Task: estimate the r²SCAN shifted to the HSE06 gap result for Ag5Al2F12 in C2/m.
Answer: direct optical absorption coefficient α at λ = 589 nm 23 per μm

Task: estimate the r²SCAN+rVV10 result for the 197Au Mössbauer spectrum of LaAuSe2 in Pbcm.
Answer: quadrupole splitting ΔEQ of Au 4.39 mm/s, EFG tensor eigenvalue Vzz for Au 40.0 ×10²¹ V/m² and asymmetry parameter η of the Au EFG tensor 0.46

Q: What does HSE06 give for the point defect H_i in half-Heusler PtSbTb (remark: 4f levels left out)?
A: The (+/−) transition level above the valence band is 0.21 eV and the (+/−) transition level below the conduction band is 0.61 eV.

Task: estimate the DD-RSH-CAM result for the point defect H_i in ordered Ga0.5Al0.5Sb in P-4m2.
Answer: (+/−) transition level above the valence band 0.49 eV and (+/−) transition level below the conduction band 0.68 eV

Task: estimate the r2SCAN result for Ca2La2N3 in C2/m.
Answer: heat of formation -1.2 eV atom⁻¹

Task: estimate the r²SCAN + spin-orbit coupling result for CuNi9Sc2 in P4/mmm.
Answer: MAE density -0.27 MJ/m³ and MAE -0.048 meV per magnetic atom

Task: estimate the r²SCAN+U result for Mg2ScMoO6 in P1.
Answer: root-mean-square displacement of Mg along one axis at 298 K 0.074 Å, root-mean-square displacement of Sc along one axis at 298 K 0.064 Å, root-mean-square displacement of Mo along one axis at 298 K 0.056 Å and root-mean-square displacement of O along one axis at 298 K 0.074 Å

Q: What does r2SCAN give for the 193Ir Mössbauer spectrum of LaRhIrGe2 in I-4m2?
A: The quadrupole splitting ΔEQ of Ir is -1.06 mm/s, the EFG tensor eigenvalue Vzz for Ir is -6.88 ×10²¹ V/m² and the asymmetry parameter η of the Ir EFG tensor is 0.00.